Computed values

crystal  symmetry  system  method  remark  result
Ti$_{5}$N$_{2}$ (titanium nitride)  C2/c  -  r2SCAN+DMFT at 600 K with no U on the anions  -  weight of the conductivity under 0.5 eV by DMFT, as a share of the bands' 99 %; daylight transmittance of a metal's 10 nm film by DMFT 25 %; solar absorptance of a flat surface by DMFT 45.8 %; absorption coefficient at 5000 nm by DMFT 18.7 per μm; reflectance at 5000 nm by DMFT 77 %; paramagnet's gap in DMFT's optics 0.0 eV
Ta-Fe compound TaFe$_{2}$  P6$_{3}$/mmc  -  r2SCAN+DMFT at 600 K with a fixed double counting  -  resistivity's change with a tenth of the assumed scattering rate 46 %
ordered CdTe$_{0.75}$Se$_{0.25}$  Pmm2  -  DFT (r2SCAN)  -  lattice thermal conductivity in its best direction at 300 K by the Boltzmann equation in r2SCAN 4.31 W/(m K)
Mg2CoV2O8  Cmce  -  r2SCAN+U  -  lowest optical vibration at Γ 130 cm⁻¹
CsErTe2  P63/mmc  -  PBEsol, with the gap widened to HSE06's  4f levels left out  electronic permittivity with the gap widened to HSE06's 6.2; static permittivity with the gap widened to HSE06's 14.7
Na$_{2}$HfSi$_{2}$O$_{7}$  P$\bar{1}$  (1$\bar{1}$0)-oriented surface  DFT (r2SCAN)  -  surface energy 0.9 J/m²
ordered Mg$_{0.5}$Hg$_{0.25}$Zn$_{0.25}$Se  I$\bar{4}$2m  -  r2SCAN+rVV10  -  lattice thermal conductivity along a at 300 K by the Boltzmann equation in r2SCAN 2.49 W/(m K); lattice thermal conductivity along b at 300 K by the Boltzmann equation in r2SCAN 2.49 W/(m K); lattice thermal conductivity along c at 300 K by the Boltzmann equation in r2SCAN 2.08 W/(m K); free path beyond which half of the heat is carried at 300 K by the Boltzmann equation in r2SCAN 33.5 nm; mean lattice thermal conductivity with one isotope of each element at 300 K by the Boltzmann equation in r2SCAN 2.41 W/(m K); share of the heat-carrying phonons' scattering that is by four-phonon collisions at 300 K by the Boltzmann equation in r2SCAN 25.3 %
wurtzite CdTe  P6$_{3}$mc  -  derived from AMSET without the carriers' screening of phonons (r2SCAN's bands fitted to HSE06's, with spin-orbit coupling), and from the phonons' Boltzmann equation (r2SCAN+rVV10)  -  peak figure of merit with electrons at 600 K for the lattice scaled from 300 K 0.161